Measurements on unstrained CuCr2Se4 (spinel, Fd-3m) find a band gap of 0 eV (metallic, no gap).
Q: What does PBE give for CuCr2Se4 (Fd-3m) (-0.8% uniaxial strain along [001])?
A: The calculated band gap is 0.0 eV.